Crystal & Theory & Remark & ΔE_r (each adsorbed species calculated separately) [eV] \\
\hline
the reaction PFO* → PF* + O* on Ir(111) & rev-vdW-DF2 & not checked against measurements & 0.32 \\
surface reaction CHCCHCCHCHO(ads) + O(ads) → CHCCHCCHCO(ads) + OH(ads) on Ru(0001) & r²SCAN+rVV10//rev-vdW-DF2 & not checked against measurements & 0.34 \\
the reaction Zn(C2H5)2F* + MoOF3* → MoO(C2H5)F3* + Zn(C2H5)F* on Mo(110) & optB88-vdW//rev-vdW-DF2 & this method puts whole depositions too far uphill; a bond is so stretched that an adsorbate may be little more than its pieces & 0.04 \\
reaction WCp2* + O* → W(cyclo[CCHCHCHCH])(Cp)* + OH* on W(110) & rev-vdW-DF2 & this method puts whole depositions too far uphill & 0.56 \\